DFT results

According to CCSD(T)//ωB97X-D3(BJ), the gas-phase oxygen transfer RhCl(CO)2 + N2O → RhOCl(CO)2 + N2 (remark: the same calculation in ωB97M-V missed its lab check on activation energies; part of the path wasn't followed, so the barrier may be higher; its basis overbinds saddles with such heavy atoms, so the barrier is probably too low) has a transition-state enthalpy at 298 K (relative to the separated reactants, triplet path) of 187.8 kJ/mol. According to RPBE//rev-vdW-DF2, CH2CCH* → CHCCH* + H* on Ni/Si-terminated NiSi(111) has an E_TS − E_IS, with the adsorbed reactant as initial state of 1.37 eV. According to PBE0-D3(BJ)/SMD//B3LYP-D4, the reaction of aqueous HF with Si(SiH3)2(OH)-H (a cluster model of silicon) that breaks the Si-H bond (3 extra explicit H2O, [etchant] = 1 M, associative pathway) (remark: this method missed its lab check) has a ΔG_RC relative to isolated reactants (T = 25 °C) of 15.1 kJ/mol, a ΔG_IM relative to the sum of the isolated reactants (adduct intermediate, T = 25 °C) of 62.6 kJ/mol, a ΔG(TS2, Si–H cleavage + H transfer) vs. separated reactants at 25 °C of 59.3 kJ/mol and a Gibbs energy ΔG of the post-reactive complex relative to the reactants at infinite separation (25 °C) of -58.1 kJ/mol. At the r2SCAN+rVV10 with HSE06 band edges level, Al-site Ru (RuAl) in cubic AlSb (No. 216) (remark: unreliable, as a larger cell changes the relaxation energy greatly) shows an avg. phonon energy (e⁻ capture at q = +1) of 25 meV. According to HSE06 ΔSCF on r2SCAN geometries, an O atom (neighbours Zn at 2.00 Å (which has 4 O), In at 2.10 Å (5 O), In at 2.16 Å (6 O), In at 2.53 Å (6 O)) in In-Ga-Zn oxide (amorphous, 3:1:1 metal atomic ratio) (defect-free quenched configuration #4) (remark: not checked against measurements; a learned potential made the glass) has an O 1s BE shift vs. mean O BE of the defect-free film of -0.21 eV. According to HISS, N on O's site in amorphous In-Ga-Zn oxide (In:Ga:Zn = 1:4:1) (at an O site originally bonded to Ga at 1.81 Å, Ga at 1.91 Å, In at 2.12 Å) (remark: a learned potential made the glass; not checked against measurements, and a related check on crystals missed; one site in one model) has a (+/-) defect level below the bottom of the conduction band of 1.51 eV and a (+/-) defect level above the top of the valence band of 2.19 eV. According to PBE0-D3(BJ), gaseous V(NHMe)4 has a dipole moment of 0.00 D, a HOMO eigenvalue of -5.99 eV, a computed HOMO-LUMO separation of 5.30 eV, an E_ZPE of 566.0 kJ/mol, a standard entropy S° at 298 K of 500 J/(mol K) and a strongest IR band position (harmonic) of 2994 cm⁻¹. At the r2SCAN ΔSCF on r2SCAN+rVV10 geometries level, an O atom (bonded to H and C, and to 2 Mo of the surface) of intact adsorbed hexafluoroacetylacetone (enol) on bare Mo(110) (coverage 0.89 per nm²) (remark: not checked against measurements) shows a core-level O 1s binding-energy shift (relative to O bonded to H and C in gaseous Hhfac, after adding the adsorbate-free surface's work function) of -1.87 eV, an initial-state part of the O 1s shift (relative to O bonded to H and C in gaseous Hhfac, after adding the adsorbate-free surface's work function) of 0.87 eV and a final-state (screening) part of the O 1s shift (relative to O bonded to H and C in gaseous Hhfac, after adding the adsorbate-free surface's work function) of -2.74 eV.